Computed values

BaSrHfSe4 (No. 6) by GGA-PBEsol (remark: doubtful: the cell and its end members may not have kept one structure) -> mixing enthalpy with respect to P21/m Ba2HfSe4 and P21/m Sr2HfSe4 9.831 meV atom⁻¹